When Al$_{6}$Cu$_{3}$Ni$_{2}$Pt [I4mm] is calculated with PBEsol, the formation energy from the elements is -0.50 eV atom⁻¹.
We ran r2SCAN on AlGa$_{4}$Rh [I4/mcm] and found that its formation energy from the elements is -0.37 eV atom⁻¹.
We ran vdW-DF on Ir$_{2}$Ti [Cmmm] and found that its formation energy from the elements is -0.81 eV atom⁻¹.
When K$_{2}$Fr$_{4}$I$_{5}$Cl [P-3m1] is calculated with PBEsol, the formation energy from the elements is -1.65 eV atom⁻¹.
When PdCo$_{3}$ [Pm-3m] is calculated with r2SCAN, the formation energy from the elements is 0.02 eV atom⁻¹.
When Zn$_{4}$Pd$_{2}$Y [P4$_{2}$/mnm] is calculated with PBEsol, the formation energy from the elements is -0.54 eV atom⁻¹.
We ran LDA on CrAsTe [Pca21] (remark: doubtful: it includes the strain energy of another functional's geometry) and found that its formation energy from the elements is -0.04 eV atom⁻¹.
We ran r2SCAN on Zr3Pd2Al [P4/mmm] (remark: doubtful: it includes the strain energy of another functional's geometry) and found that its formation energy from the elements is -0.56 eV atom⁻¹.